Q: What does PBEsol give for SnS2 (I-42d)?
A: The energy of formation is -0.32 eV/atom.
Experiment gives SnS2 (P-3m1) a formation enthalpy of -40 kcal/mol, or -0.578 eV/atom (298 K).

Task: estimate the r²SCAN+D3(BJ)-ATM result for Ba2SnF8 (C2/m).
Answer: energy of formation -3.58 eV/atom

Task: estimate the PBEsol result for Hf2TiSiC4 (P3m1).
Answer: energy of formation -0.12 eV/atom

Q: What does r²SCAN+rVV10 give for HfCoGa5 (P4/mmm)?
A: The energy of formation is -0.37 eV/atom.

Task: estimate the HSE06 result for TaTiVN3 (P-6) (remark: doubtful: it includes the strain energy of another functional's geometry).
Answer: energy of formation -1.27 eV/atom

Task: estimate the r²SCAN result for BaNi2Si (Pmmn).
Answer: energy of formation -0.47 eV/atom

Task: estimate the AM05 result for Mn2SnTe4 (Cmmm) (remark: not the ground state; doubtful: it includes the strain energy of another functional's geometry).
Answer: energy of formation -0.01 eV/atom

Task: estimate the HSE06 result for LaYNiCu (Amm2) (remark: doubtful: it includes the strain energy of another functional's geometry).
Answer: energy of formation -0.27 eV/atom

Task: estimate the LDA result for Ag3C3N3TeS2 (Cm).
Answer: energy of formation 0.31 eV/atom

Q: What does HSE06 give for Ti2Pt2Ni2InAl (P-4m2)?
A: The energy of formation is -0.78 eV/atom.

Q: What does r²SCAN give for ZrPdGeSi (Pmn2_1)?
A: The energy of formation is -0.57 eV/atom.

Task: estimate the WC result for NaAsS2 (Pm).
Answer: energy of formation -0.63 eV/atom

Q: What does HSE06 give for W2IrRu (P4/mmm)?
A: The energy of formation is -0.12 eV/atom.

Task: estimate the PET-OMAD-S (machine-learned potential) result for LaSr4 (R-3m).
Answer: energy of formation 0.19 eV/atom

Q: What does PBEsol give for Sr3ZnN (Pm-3m)?
A: The energy of formation is -0.35 eV/atom.

Task: estimate the r²SCAN result for Pd3Sn4 (C2/m).
Answer: energy of formation -0.43 eV/atom